Calculated properties

| formula | space group | case | method | sum of Mg atomic spin populations [electrons] | sum of O atomic spin populations [electrons] | sum of Pd atomic spin populations [electrons] |
|---|---|---|---|---|---|---|
| MgO | Fm-3m | magnesium-site palladium (Pd_Mg), charge -1, spin 1/2, about D4h symmetry | HSE | 0.00 | 0.22 | 0.78 |